With DFT (PBE), we obtain for Sc2BC2 [I4/mmm, #139] a density of states within about 0.2 eV of the Fermi energy of 0.380 states/eV per atom.

Calculations on AgZn [Fd-3m] with DFT-LDA yield a density of states within about 0.2 eV of the Fermi energy of 0.239 states/eV per atom and an average electron speed at the Fermi level of 14.32 10⁵ m/s.

Calculations on Pt with DFT (PBEsol) yield a density of states within about 0.2 eV of the Fermi energy of 1.764 states/eV per atom, an average electron speed at the Fermi level of 4.378 10⁵ m/s, an unscreened plasma energy averaged over polarisation directions of 8.881 eV and a ρ_0λ averaged over transport directions of 3.454 10⁻¹⁶ Ω m². Experiment gives it a plasma energy of 6.6 eV (300 K, infrared Drude fit).

Calculations on hcp Y [P63/mmc] with r2SCAN meta-GGA yield a density of states within about 0.2 eV of the Fermi energy of 1.869 states/eV per atom, an unscreened plasma energy averaged over polarisation directions of 3.919 eV, an unscreened plasma energy in the basal plane of 3.223 eV, a Drude ħω_p (c-axis component) of 5.030 eV, a ρ_0λ averaged over transport directions of 10.77 10⁻¹⁶ Ω m² and a basal-plane ρλ of 16.38 10⁻¹⁶ Ω m².

With WC, we obtain for alpha-Ti ((0001) biaxial strain, ε_∥ = +1.6%, ε_⊥ = 0) a density of states within about 0.2 eV of the Fermi energy of 1.087 states/eV per atom, an average electron speed at the Fermi level of 2.730 10⁵ m/s, an E_strain of 7.521 meV atom⁻¹ and a mean in-plane normal stress in the tension-positive convention of 4.288 GPa.

With DFT (PBE), we obtain for PtRhCu2 [I-4m2, #119] a density of states within about 0.2 eV of the Fermi energy of 1.206 states/eV per atom, an average electron speed at the Fermi level of 1.946 10⁵ m/s, a spin polarisation near the Fermi level of -15.12 % and a max. atomic spin moment m_s of 0.386 Bohr magnetons.

Calculations on rutile-type RuO2 with DFT (PBE) yield a density of states within about 0.2 eV of the Fermi energy of 0.592 states/eV per atom.

With DFT (PBEsol), we obtain for rock-salt LaS (under biaxial strain of +1% in the (001) plane) a density of states within about 0.2 eV of the Fermi energy of 0.572 states/eV per atom, an average electron speed at the Fermi level of 6.914 10⁵ m/s, an unscreened plasma energy averaged over polarisation directions of 5.773 eV, an unscreened plasma energy in the basal plane of 5.723 eV, a Drude ħω_p (c-axis component) of 5.872 eV and a ρ_0λ averaged over transport directions of 11.07 10⁻¹⁶ Ω m².

Calculations on Ru with DFT (PBE) yield a density of states within about 0.2 eV of the Fermi energy of 0.798 states/eV per atom and an average electron speed at the Fermi level of 6.559 10⁵ m/s.

Calculations on AuGa2 [Fm-3m] (+1.5% biaxial strain in the (001) plane) with DFT (PBEsol) yield a density of states within about 0.2 eV of the Fermi energy of 0.314 states/eV per atom, an average electron speed at the Fermi level of 11.06 10⁵ m/s, an unscreened plasma energy averaged over polarisation directions of 7.667 eV, an unscreened plasma energy in the basal plane of 7.788 eV, a Drude ħω_p (c-axis component) of 7.418 eV and a ρ_0λ averaged over transport directions of 10.17 10⁻¹⁶ Ω m².

Calculations on NbTiN2 [P4/nmm, #129] (with the lattice vectors of HfTiN2) with PW91 yield a density of states within about 0.2 eV of the Fermi energy of 0.482 states/eV per atom.

Calculations on γ''-NbNi3 with DFT-LDA yield a density of states within about 0.2 eV of the Fermi energy of 0.399 states/eV per atom and an average electron speed at the Fermi level of 4.184 10⁵ m/s.

Calculations on body-centered cubic Rb (under 3 GPa pressure) with PBE+SOC yield a density of states within about 0.2 eV of the Fermi energy of 0.927 states/eV per atom and an average electron speed at the Fermi level of 5.963 10⁵ m/s.

With revPBE, we obtain for rock-salt YS [Fm-3m, #225] a density of states within about 0.2 eV of the Fermi energy of 0.426 states/eV per atom and an average electron speed at the Fermi level of 9.261 10⁵ m/s.

Calculations on PtCu3 [Pm-3m, #221] with DFT (PBE) yield a density of states within about 0.2 eV of the Fermi energy of 0.445 states/eV per atom and an average electron speed at the Fermi level of 5.303 10⁵ m/s.

Calculations on Ge2C [I41/amd] with DFT-LDA yield a density of states within about 0.2 eV of the Fermi energy of 0.166 states/eV per atom.

With DFT (PBE), we obtain for Cu [Fm-3m] a density of states within about 0.2 eV of the Fermi energy of 0.298 states/eV per atom, an average electron speed at the Fermi level of 10.90 10⁵ m/s, an unscreened plasma energy averaged over polarisation directions of 9.088 eV and a ρ_0λ averaged over transport directions of 6.527 10⁻¹⁶ Ω m². As measured, it has a plasma energy of 9.3 eV (optical constants).

Calculations on Nb2IrCu [Pmm2, #25] with r2SCAN meta-GGA yield a density of states within about 0.2 eV of the Fermi energy of 0.804 states/eV per atom, an average electron speed at the Fermi level of 3.400 10⁵ m/s, an unscreened plasma energy averaged over polarisation directions of 4.645 eV and a ρ_0λ averaged over transport directions of 10.13 10⁻¹⁶ Ω m².

Calculations on LiGaGe [F-43m] (on the lattice of LiAlGe) with SCAN yield a density of states within about 0.2 eV of the Fermi energy of 0.019 states/eV per atom.

With WC+SOC, we obtain for rock-salt LaP [Fm-3m, #225] a density of states within about 0.2 eV of the Fermi energy of 0.118 states/eV per atom.

Calculations on CoCuIn2 [Fm-3m, #225] with PW91 yield a density of states within about 0.2 eV of the Fermi energy of 0.582 states/eV per atom and an average electron speed at the Fermi level of 5.523 10⁵ m/s.

With DFT (PBEsol), we obtain for Ti2NbCN2 [P3m1, #156] a density of states within about 0.2 eV of the Fermi energy of 0.376 states/eV per atom, a Hill-averaged shear modulus G_H of 197.1 GPa, a modulus of elasticity (Hill average) of 485.1 GPa, an elastic constant C11 of 553.1 GPa, an elastic constant C12 of 156.9 GPa and an elastic constant C13 of 191.3 GPa.

Calculations on Ag (under biaxial strain of -1% in the (001) plane) with DFT (PBEsol) yield a density of states within about 0.2 eV of the Fermi energy of 0.262 states/eV per atom, an average electron speed at the Fermi level of 14.18 10⁵ m/s, an unscreened plasma energy averaged over polarisation directions of 9.211 eV, an unscreened plasma energy in the basal plane of 9.209 eV, a Drude ħω_p (c-axis component) of 9.216 eV and a ρ_0λ averaged over transport directions of 8.356 10⁻¹⁶ Ω m². Experiment gives unstrained Ag (Fm-3m) a plasma energy of 9 eV (approximate, Drude plasma energy), a plasma energy of 9.2 eV (optical constants) and a plasma energy of 9 eV.

With DFT (PBEsol), we obtain for SrCd4 [I4/mmm, #139] a density of states within about 0.2 eV of the Fermi energy of 0.521 states/eV per atom, an unscreened plasma energy averaged over polarisation directions of 6.413 eV, an unscreened plasma energy in the basal plane of 6.517 eV, a Drude ħω_p (c-axis component) of 6.199 eV, a ρ_0λ averaged over transport directions of 10.96 10⁻¹⁶ Ω m² and a basal-plane ρλ of 10.28 10⁻¹⁶ Ω m².

With r2SCAN meta-GGA, we obtain for LaAlGe [I41md, #109] (remark: doubtful) a density of states within about 0.2 eV of the Fermi energy of 0.156 states/eV per atom.

With revPBE, we obtain for AlB2-type ScB2 [P6/mmm] a density of states within about 0.2 eV of the Fermi energy of 0.302 states/eV per atom and an average electron speed at the Fermi level of 6.040 10⁵ m/s.

With DFT (PBEsol), we obtain for TaN [P63mc, #186] a density of states within about 0.2 eV of the Fermi energy of 0.214 states/eV per atom, an average electron speed at the Fermi level of 3.312 10⁵ m/s, an unscreened plasma energy averaged over polarisation directions of 2.433 eV, an unscreened plasma energy in the basal plane of 2.501 eV, a Drude ħω_p (c-axis component) of 2.290 eV and a ρ_0λ averaged over transport directions of 33.45 10⁻¹⁶ Ω m².

Calculations on BaSi2 [R-3m, #166] with DFT (PBE) yield a density of states within about 0.2 eV of the Fermi energy of 0.426 states/eV per atom and an average electron speed at the Fermi level of 3.733 10⁵ m/s.

With r2SCAN meta-GGA, we obtain for LiCu2Si [Fm-3m] (on the lattice of LiCu2Ge) a density of states within about 0.2 eV of the Fermi energy of 0.227 states/eV per atom and an average electron speed at the Fermi level of 10.73 10⁵ m/s.

Calculations on MgNi2Sn [Fm-3m] with DFT (PBEsol) yield a density of states within about 0.2 eV of the Fermi energy of 0.496 states/eV per atom and an average electron speed at the Fermi level of 6.500 10⁵ m/s.

With r2SCAN meta-GGA, we obtain for rock-salt HfB a density of states within about 0.2 eV of the Fermi energy of 0.518 states/eV per atom and an average electron speed at the Fermi level of 7.271 10⁵ m/s.

With LDA (VWN), we obtain for Ru2Al3 [I4/mmm, #139] (remark: doubtful) a density of states within about 0.2 eV of the Fermi energy of 0.275 states/eV per atom.